Computed values

1. NdMg2Pd9 (P4/mmm, No. 123): r2SCAN meta-GGA formation energy per atom -0.56 eV per atom
2. Mg2SnS4 (Pnma, No. 62), Cr_Sn defect, under the most favorable growth conditions for the defect: r2SCAN with HSE06 band edges formation energy at the VBM for charge state -4 12.69 eV